{"formula": "CoCr5O9", "sg": "P-1", "xc": "r²SCANh", "computed electronic band gap [eV]": 3.17}
{"formula": "Ba2LaNbO6", "sg": "C2/m", "xc": "HSE06", "computed electronic band gap [eV]": 4.62}